Computed values

ordered Cd0.8Hg0.2S [Imm2]
functional: PET-MAD-S 1.6 (machine-learned potential)
remark: without LO-TO splitting
top zone-centre optical mode: 286 cm⁻¹

H2InAsO5 [P-1], Cd_In defect, substituted fraction x = 1/4
functional: r²SCAN
total magnetization of the cell: 1 Bohr magnetons
largest local magnetic moment (spin contribution): 0.449 Bohr magnetons

ordered Sn0.25Ge0.75 [R-3], (10-10) face, 9.0 Å thick
functional: HISS
remark: doubtful
near-Fermi-level density of states (DOS, window half-width ≈ 0.2 eV): 0.218 states/eV per atom

RhIn2S4 [Imma], N_S defect (next to 3 In and 1 Rh), substituted fraction x = 1/16
functional: HISS+SOC
near-Fermi-level density of states (DOS, window half-width ≈ 0.4 eV): 0.202 states/eV per atom